Simulation summary

r2SCAN gives orthorhombic Ge2Sn (space group Imm2, no. 44) a mass density of 5.470 g/cc, a mean NN distance of 2.528 Å, a lattice parameter a of 4.225 Å, a cell length b of 12.68 Å, a c-axis lattice parameter of 5.986 Å and a mean Sn-site bond distance (CN = 4) of 2.642 Å.